DFT results

adsorbed AlH(CH3) on the Al-terminated (110) surface of Al3Ti at a preadsorbed Al coverage of 17.1 atoms nm⁻², slab area 1.4 × 10⁻¹⁴ cm² per cell by r2SCAN+rVV10//rev-vdW-DF2 (remark: the same calculation in rev-vdW-DF2 missed its lab check on clean surfaces) => formation energy referenced to solid aluminum and CH4 gas 0.28 eV, change in adsorbate binding energy from the clean surface (positive = weakened, negative = strengthened) 0.50 eV
gas-phase abstraction Ru(cod)(CO)3 + CH3 → Ru(cyclo[CH2CH2CHCHCH2CHCHCH])(CO)3 + CH4, cod: 1,5-cyclooctadiene by PW6B95-D3(BJ)//ωB97X-D3(BJ) (remark: the same calculation in ωB97M-V missed its lab check on activation energies) => activation enthalpy ΔH‡ at 298 K for the doublet pathway from isolated reactants 20.0 kJ mol⁻¹